1. CoSr₂O₂Br₂ (I4/mmm, tetragonal), P_{O}, 1 in 10: BEEF-vdW (remark: doubtful: it includes the strain energy of another functional's geometry) substitution energy 4.69 eV